Computed values

Task: estimate the HSE06 result for the (010) surface plane of monoclinic W2CoNi intermetallic in C2/m (8.3 Å thick film).
Answer: WF 3.86 eV

Q: What does AM05 give for a sheet of PtTa2S2Se4?
A: The WF is 5.29 eV.

Task: estimate the r²SCAN+SOC result for the (110) surface plane of tetragonal Y2PtIn intermetallic in P4/mmm (5.0 Å thick film).
Answer: WF 3.26 eV

Task: estimate the LDA result for the (110) surface plane of tetragonal MnAuAg intermetallic in I4mm (9.4 Å thick film).
Answer: WF 4.77 eV

Q: What does r2SCAN give for the (100) surface plane of tetragonal LaCu2GaSn intermetallic in P4/nmm (10.9 Å thick film) (remark: doubtful: the cells may differ in a second way, such as a distortion that only some of them made, so their differences needn't come from the stated change)?
A: The WF is 3.97 eV.

Task: estimate the PBEsol+SOC result for a (110) film of IrRh4 intermetallic (t_film ≈ 8 Å, surface ∥ parent {210}_cubic).
Answer: WF 4.71 eV

Q: What does r²SCAN+D3(BJ) give for the (010) surface plane of orthorhombic zirconium zinc silicide Zr2ZnSi in Amm2 (9.5 Å thick film)?
A: The WF is 3.81 eV.

Task: estimate the PBEsol result for a (100) film of CaAu2GaAl intermetallic (~8 Å thick, outermost Al replaced by Zn).
Answer: WF 3.79 eV

Task: estimate the HSE06 result for the (100) surface plane of tetragonal WCo2Pt intermetallic in I-4m2 (9.1 Å thick film) (remark: doubtful).
Answer: WF 4.65 eV

Q: What does PBEsol give for a (10-10) film of hafnium cobalt germanide Hf2Co3Ge (≈9-Å-thick layer with the outermost Co substituted by Ni, indices in the ordered crystal's lattice basis)?
A: The WF is 4.13 eV.

Q: What does r²SCAN+SOC give for the (10-11) surface plane of rhombohedral IrRh2In4 intermetallic in R-3m (3.8 Å thick film)?
A: The WF is 3.83 eV.

Q: What does rSCAN give for the (11-20) surface plane of rhombohedral Bi2Sb2Te3 in R-3m (10.9 Å thick film)?
A: The WF is 4.57 eV.

Task: estimate the r2SCAN result for the (11-20) surface plane of hexagonal SrIn5 intermetallic in P6/mmm (10.3 Å thick film).
Answer: WF 3.59 eV

Task: estimate the mBEEF result for the (110) surface of WMoAl2 in P4mm (9.1 Å film).
Answer: WF 4.52 eV

Q: What does PBEsol give for the (110) surface plane of tetragonal Zr4Al intermetallic in I4/m (5.0 Å thick film)?
A: The WF is 3.39 eV.

Q: What does HSE06 give for the (10-10) surface plane of hexagonal hafnium titanium germanide HfTiGe in P-62m (18.2 Å thick film)?
A: The WF is 3.80 eV.

Task: estimate the r2SCAN result for the (100) surface plane of orthorhombic Ag2H2F5 in Immm (5.3 Å thick film).
Answer: WF 6.92 eV

Q: What does HISS give for the (100) surface plane of tetragonal MgFe4Sn6 intermetallic in I-42m (9.8 Å thick film)?
A: The WF is 4.24 eV.

Task: estimate the BEEF-vdW result for a (11-20) film of magnesium tin arsenide MgSn2As2 (≈8-Å-thick layer, indices in the ordered crystal's lattice basis).
Answer: WF 4.74 eV

Task: estimate the rMS-RPBEl result for the (010) surface plane of orthorhombic titanium vanadium carbide TiV2C in Cmcm (4.3 Å thick film).
Answer: WF 3.76 eV

Task: estimate the r2SCAN result for the (010) surface of Sr2Cu in Pnma (6.4 Å film).
Answer: WF 2.72 eV

Q: What does vdW-DF2 give for the (110) surface plane of cubic cesium sodium titanium chloride Cs2NaTiCl6 in Fm-3m (14.6 Å thick film)?
A: The WF is 4.47 eV.

Q: What does PBEsol give for the (010) surface of RhCu5Al6 in Cmmm (12.6 Å film)?
A: The WF is 4.68 eV.

Task: estimate the PBEsol result for the (11-20) surface of YNi2In in R-3m (8.8 Å film).
Answer: WF 3.99 eV